Calculated properties

PBE predicts that Ti₄CrC₅ (titanium chromium carbide) in R-3m has a lattice constant a of 3.023 Å, a lattice constant c of 37.07 Å, a density of 5.152 g/cm³, a mean distance to the nearest neighbour of 2.128 Å, a shortest distance from Cr to its first shell of neighbours of 2.075 Å and a longest distance from Cr to its first shell of neighbours of 2.075 Å. In experiments on TiCu (amorphous) at ambient pressure, the density is 6.25 g/cm³. r2SCAN predicts that the Ti-Cu compound TiCu in P-6m2 (at 1.5 GPa) has a lattice constant a of 2.679 Å, a lattice constant c of 4.512 Å, a density of 6.598 g/cm³, a mean distance to the nearest neighbour of 2.679 Å, a shortest distance from Ti to its first shell of neighbours of 2.679 Å and a longest distance from Ti to its first shell of neighbours of 2.735 Å.